Calculated properties

1. Zn3Hg2MgS6 in No. 156: GGA-PBEsol conduction-band effective mass 0.12 m_0
2. ordered Cs0.5K0.5Se0.5S0.5 in No. 156: SCAN conduction-band effective mass 0.44 m_0